DFT results

Q: What does DFT-PBE give for a neutral Hg monovacancy (site 1 of 2) in CdHg₂Te₆Zn₃ in P3m1 (36-atom supercell, referenced to the pure elements) (remark: doubtful: it includes the strain energy of another functional's geometry)?
A: The formation enthalpy is 0.23 eV.